DFT results

Ni₄ZrSc₂Ge₄ [Immm]
functional: r2SCAN meta-GGA
states at the Fermi level: 0.57 per eV per atom

MoTa₇ [R-3m]
functional: r2SCAN meta-GGA
states at the Fermi level: 1.06 per eV per atom

SnIn₄Mg₅ [P4/mmm]
functional: r2SCAN meta-GGA
states at the Fermi level: 0.35 per eV per atom

ZnNi₁₅Cr₄ [P4/mmm]
functional: r2SCAN meta-GGA
states at the Fermi level: 1.00 per eV per atom